First-principles data

r²SCAN run on Ac4RhIr2 in C2/m, 193Ir Mössbauer spectrum finished: QS(Ir) = -2.60 mm/s, electric field gradient Vzz at Ir = -16.8 ×10²¹ V/m², Ir quadrupolar asymmetry parameter ηQ = 0.07
HSE06 + spin-orbit coupling run on PbZrS3 in Pnma finished: S (undoped, 900 K) = -203 uV/K
r²SCAN run on Co7Nb2 in Fmmm finished: highest phonon frequency ω_max = 383 1/cm, largest gap in the phonon spectrum = 0 1/cm
r²SCAN run on In3Pd2Ba4 in C2/m finished: minimum Pd–In interatomic distance = 2.80 Å, minimum Ba–Pd interatomic distance = 3.24 Å